r²SCAN+rVV10 gives La8Ir3AuTe4 (space group R-3m) an average interband contribution to Im(ε) in the 800–2500 nm range of 12.

r²SCAN+rVV10 shifted to the HSE06 gap gives Br3Cs2ISn (space group I4mm) a static index of refraction (electronic only) of 2.14, an electronic part of the relative permittivity (εel) of 4.58, a n(589 nm) of 2.16, a long-wavelength Δn of 0.240, a birefringence at 589 nm of 0.131 and a direct absorption onset at α = 1 μm⁻¹ of 1.53 eV.

r2SCAN meta-GGA predicts that LaY3Au2 (space group Pmc21) has an imaginary dielectric function ε2 (interband only) at 3 eV of 9.2 and an imaginary dielectric function ε2 (interband only) at 5 eV of 5.7.

r²SCAN + SOC predicts that CoO4SrY (space group Cmcm) has a valence-band split-off energy of 0.083 eV, a hole-band spin splitting of 0.00 meV, a valence-band linear Rashba/Dresselhaus spin-splitting coefficient of 0.00 eV Å, a conduction-band spin splitting of 0.00 meV and a k-linear conduction-band spin-splitting coefficient of 0.00 eV Å.